When ScPSe2S2 (P-1) (at 600 K) is calculated with r2SCAN+rVV10, the lattice thermal conductivity is 1.2 W/(m K), the isotopically pure lattice thermal conductivity is 1.2 W/(m K), the lattice thermal conductivity in 100 nm grains is 0.98 W/(m K), the lattice thermal diffusivity is 0.69 mm²/s, the isochoric heat capacity is 1.69 MJ/(m³ K) and the heat capacity weighted anharmonic linewidth percent of frequency is 4.4.
When Ba3Hf2TiO9 (P-3m1) is calculated with r2SCAN, the mean longitudinal polar phonon is 74 meV.